DFT results

According to r2SCAN+rVV10, the reaction SiH2Cl2(g) → SiHCl2* + H* (dissociative adsorption) at the two atoms of one dimer (bare Si and bare Si) on clean Si(001)-2×1 at an in-plane strain of −3.0% (lateral cell area of 2.22 nm²) (remark: not checked against measurements) has an adsorption energy before reaction (negative if bound) of -0.46 eV and a reaction energy (from the separated reactants to the product) of -2.33 eV.
According to r2SCAN+rVV10, the reaction O-H* + Hf(MeCp)2Me(OMe) → O-Hf(MeCp)2(OMe)* + CH4 (first ligand exchange) on hydroxylated HfO₂ (monoclinic) (1̄11), 2.3 terminal + 2.3 bridging OH/nm^2 (lateral cell area of 1.31 nm²) (remark: not checked against measurements) has an adsorption energy before reaction (negative if bound) of -1.59 eV and a reaction energy (from the separated reactants to the separated products, at the best site found) of -3.40 eV.